DFT results

* rhombohedral CoCrN₂ (#160): r2SCAN + spin-orbit coupling spin magnetisation 0.05 T